Task: estimate the transition-state theory on rev-vdW-DF2//r2SCAN+rVV10 result for the reaction O-[C6H11]* + MoO2Cl2 → O-MoOCl2(O[C6H11])* at a full inhibitor layer of 3-hexyne (bound by hexyne + H* → C6H11*; 2.5 per nm²), less one molecule per cell, on amorphous HfO2 with 6.7 OH per 100 Å² of surface (cell footprint 1.19 nm², gas pressure set to 10 Pa) (remark: not checked against measurements; from a constrained structure, not a true saddle; one patch of a glass that a learned potential made; the product can fall back, so it assumes a further step that takes 1 s; with estimated vibrations).
Answer: log10 of the net rate per site in s⁻¹, ignoring competing reactions (250 °C) -8.5, log10 of the net rate per site in s⁻¹, ignoring competing reactions (400 °C) -9.5 and log10 of the net rate per site in s⁻¹, ignoring competing reactions (550 °C) -10.3

Task: estimate the r2SCAN+rVV10 result for the reaction [C4H7O2]* + Mo(CO)6 → [C4H7O2]Mo(CO)5* + CO at a full inhibitor layer of butanoic acid (bound by nPrCOOH → C4H7O2* + ½ H2; 5.6 per nm²), less one molecule per cell, on bare TiN(100) (1.78 nm² cell) (remark: an unconfirmed saddle).
Answer: Bader charge of the reacting O atom at the transition state -1.26 e, Bader charge of the reacting Mo atom at the transition state 1.44 e and Bader charge of the reacting C atom at the transition state 1.00 e

Task: estimate the transition-state theory on r2SCAN+rVV10 result for MoCl5 adsorbed on a full inhibitor layer of benzoic acid (bound by PhCOOH + OH* → C7H5O2* + H2O; 3.4 per nm²), less one molecule per cell, on amorphous SiO2 with 4.1 OH per 100 Å² of surface (cell footprint 1.45 nm², gas pressure set to 10 Pa) (remark: not checked against measurements; one patch of a glass that a learned potential made; the slab has a lower form; with estimated vibrations).
Answer: log10 of the equilibrium fractional coverage by the intact molecule, ignoring reactions (400 °C) -4.7

Task: estimate the r2SCAN+rVV10 result for the reaction [C6H12BO2]* + HfCl4 → Cl* + [C6H12BO2]HfCl3* at a full inhibitor layer of pinacolborane (bound by HBpin → BC6H12O2* + ½ H2; 2.7 per nm²) on bare W(110) slab (simulation cell cross-section 1.48 nm²).
Answer: reacting Hf-B distance at the transition state 2.70 Å, reacting Hf-Cl distance at the transition state 2.62 Å and reacting Cl-W distance at the transition state 2.94 Å

Task: estimate the transition-state theory on optB88-vdW//r2SCAN+rVV10 result for MoCl5 adsorbed on a full inhibitor layer of (dimethylamino)trimethylsilane (bound by SiMe3(NMe2) → SiC3H9* + C2H6N*; 1.1 per nm²), less one molecule per cell, on Ru(0001), with a quarter layer of O in hcp hollows (2×2) (1.76 nm² cell) (remark: not checked against measurements; with estimated vibrations).
Answer: Arrhenius activation energy of molecular desorption (400 °C) 3.88 eV, log10 of the rate constant of molecular desorption in s⁻¹ (250 °C) -18.7, log10 of the rate constant of molecular desorption in s⁻¹ (400 °C) -10.3 and log10 of the rate constant of molecular desorption in s⁻¹ (550 °C) -5.0

Task: estimate the transition-state theory on rev-vdW-DF2//r2SCAN+rVV10 result for (2,4-dimethylpentadienyl)(ethylcyclopentadienyl)ruthenium adsorbed on a full inhibitor layer of 3-hexyne (bound by hexyne → C6H9* + ½ H2; 2.7 per nm²), less one molecule per cell, on bare Cu(111) slab (simulation cell cross-section 1.48 nm²) (remark: not checked against measurements; with estimated vibrations).
Answer: Arrhenius activation energy of molecular desorption (250 °C) 0.71 eV, log10 of the rate constant of molecular desorption in s⁻¹ (150 °C) 10.5 and log10 of the rate constant of molecular desorption in s⁻¹ (250 °C) 12.1